{"formula": "F-modified TiN(100) (5.6 F nm⁻² added to the bare surface)", "case": "recoil ejection of TiF from the surface, TiF with 5 Ti-N bonds to the surface given 8.993 eV of translational energy straight out along the normal, its Ti starting 1.79 Å under the highest atom, single run in a 0.71 nm² cell at 0 K", "xc": "r²SCAN molecular dynamics", "rise of the TiF (at 10.15 fs) [Å]": 0.510, "rise of the TiF (at 21.66 fs) [Å]": 1.04, "rise of the TiF (at 34.67 fs) [Å]": 1.54, "rise of the TiF (at 50.7 fs) [Å]": 2.03, "rise of the TiF (at 70.35 fs) [Å]": 2.51, "rise of the TiF (at 95.61 fs) [Å]": 3.05}